First-principles data

formula & space group & functional & remark & result \\
\hline
Y3Ag4AlS8 & C2/m & r²SCAN+rVV10 & - & Ag 4d electron count per atom (filled states) 9.8; band center ε_4d − E$_{VBM}$ of occupied Ag states -3.20 eV; Y 4d electron count per atom (filled states) 1.8; Al 3p electron count per atom (filled states) 1.6; S 3p electron count per atom (filled states) 4.8; band center ε_3p − E$_{VBM}$ of occupied S states -2.96 eV \\
Ta4In & C2/m & r2SCAN & - & lightness in the CIE L*a*b* color space 79; color coordinate a* -1; colour coordinate b* 3; CIE 1976 a,b chroma 3 \\
TiNi4Zn5 & P4/mmm & r2SCAN & - & formation enthalpy -0.24 eV per atom \\
Li$_{3}$Pd$_{3}$Zn$_{2}$ & R3m, no. 160 & r2SCAN & - & resistivity–mean free path product along the worst axis 12.5 ×10⁻¹⁶ Ω m² \\
K$_{2}$FeF$_{5}$·H$_{2}$O & C2/c, no. 15 & r²SCAN+U & - & average K Bader charge 0.90 e; average Fe Bader charge 2.12 e; average O Bader charge -1.31 e; average H Bader charge 0.67 e; average F Bader charge -0.79 e \\
Rb$_{2}$AuBrF$_{8}$ & Immm, no. 71 & r2SCAN & - & m*$_{h}$,b 3.0 m₀; a-axis hole mass m$_{h}$,a 4.0 m₀ \\
Y2PtCu & Pmn21 & r2SCAN & - & volume-specific absorption cross-section σ$_{abs}$/V of a small sphere in H₂O (400–700 nm) 23 μm²/μm³; volume-specific absorption cross-section σ$_{abs}$/V of a small sphere in H₂O (700–1350 nm) 5.8 μm²/μm³ \\
Zr$_{3}$Ir$_{2}$Zn & Pmma, no. 51 & r2SCAN & elastically unstable & C11 260 GPa; C12 101 GPa; C13 144 GPa; C22 260 GPa; C23 99.1 GPa; C33 221 GPa \\
PbMn2F8 & I-42m & r²SCAN+U & - & in-plane electron effective mass m*$_{ab}$ 1.8 m₀; c-axis electron effective mass 2.1 m₀ \\
W2Al5 & P4/mbm & r2SCAN & - & bulk modulus B$_{0}$ 154 GPa \\
Sr$_{4}$BiPO & I4mm, no. 107 & r²SCAN+rVV10 & - & bandgap pressure coefficient α$_{P}$ -24.1 meV/GPa; calculated hydrostatic deformation potential of the gap (dE_g/dlnV) 1.10 eV; calculated direct-gap volume deformation potential a$_{V}$ 1.23 eV; inverse volume compressibility 45.7 GPa \\
BaNbF₇ & Pa3̄ & HSE06 & - & calculated direct gap E$_{g}$^dir 7.15 eV; calculated E$_{g}$^SOC 7.14 eV \\
Ba$_{6}$TeSe$_{2}$S$_{3}$ & C2/m, no. 12 & r²SCAN+rVV10 & - & m*$_{h}$,b 0.37 m₀; effective mass of holes in the c direction 0.90 m₀; hole effective mass perpendicular to the bc plane 11 m₀ \\
C25H31O2Rh & P1 & r²SCAN+rVV10 & - & C44 10.2 GPa; C55 4.8 GPa; C66 9.8 GPa; C14 1.9 GPa; C15 -1.4 GPa; C16 -2.9 GPa \\
PrHf3F15 & R3m & r2SCAN & - & energy offset between the first and second valence bands 0.03 eV \\
ScTiTaO$_{6}$ & P4$_{2}$nm, no. 102 & r2SCAN & - & bandgap pressure coefficient α$_{P}$ 15.4 meV/GPa; calculated hydrostatic deformation potential of the gap (dE_g/dlnV) -3.38 eV; calculated direct-gap volume deformation potential a$_{V}$ -4.08 eV; inverse volume compressibility 219 GPa \\
Cs$_{3}$BS$_{3}$ & P2$_{1}$/c, no. 14 & r²SCAN + SOC & - & r2SCAN+SOC band gap 2.86 eV \\
Ba$_{2}$Ni(OH)$_{6}$ & P2$_{1}$/c, no. 14 & r²SCAN+U & - & Ba-site V$_{zz}$ 5.90 ×10²¹ V/m²; EFG asymmetry parameter η at the Ba site 0.60; unsigned quadrupole coupling constant (QCC) of Ba 33.6 MHz; highest-frequency Ba NQR line 17.8 MHz; Ni-site V$_{zz}$ 5.61 ×10²¹ V/m²; EFG asymmetry parameter η at the Ni site 0.35 \\
SrAu$_{2}$Sn$_{2}$ & P2$_{1}$/m, no. 11 & r2SCAN & - & C44 19.4 GPa; C55 19.8 GPa; C66 18.3 GPa; C15 8.4 GPa; C25 -5.2 GPa; C35 0.2 GPa \\
CaCuP$_{4}$O$_{12}$ & C2/c, no. 15 & r²SCAN shifted to the HSE06 gap & - & threshold energy for direct absorption of 1 per micrometer 4.18 eV; calculated absorption onset relative to the band gap 0.03 eV; threshold energy for direct absorption of 10 per micrometer 4.79 eV; optical absorption coefficient for vertical transitions at a wavelength of 589 nm 0.00 per μm; ideal solar conversion efficiency of a 0.5 micron thick PV cell without phonon-assisted absorption 0.0 % \\
RuRh2Pt & C2/m & r2SCAN & - & calculated energy gap 0.00 eV \\
Ca$_{2}$LaUS$_{6}$ & R3, no. 146 & r²SCAN+rVV10 & - & electron DOS mass m$_{de}$ 17 m₀; N$_{C}$ (300 K) 1.7e+21 per cm³; CB1–CB2 separation within the CBM spin channel 0.01 eV; m$_{h}$* (DOS) 27 m₀; effective DOS N$_{v}$ (T = 300 K) 3.6e+21 per cm³; spacing between the uppermost valence band and the next one of like spin 0.54 eV \\
Pb$_{3}$Bi$_{2}$Se$_{6}$ & R$\bar{3}$m, no. 166 & r²SCAN+rVV10 & - & effective mass of holes in the a–b plane 0.34 m₀; effective mass of holes in the c direction 0.65 m₀ \\
Ta$_{11}$Ru & Immm, no. 71 & r2SCAN & - & Ta 5d electron count per atom (filled states) 4.0; barycentre of the filled part of the Ta 5d band referenced to the Fermi energy -1.87 eV; Ru 4d electron count per atom (filled states) 7.2; barycentre of the filled part of the Ru 4d band referenced to the Fermi energy -2.78 eV \\